[r2SCAN] In5Ru8Hf5 (210) [I4/m]: work function = 4.07 eV
[r2SCAN] AlMnTa (130) [Cmcm]: work function = 4.20 eV
[r2SCAN] MoTiTe (001) [I4/mmm]: work function = 2.68 eV
[r2SCAN] Cu2Ni3Y (11-22) [P6/mmm], non-spin-polarized: work function = 4.09 eV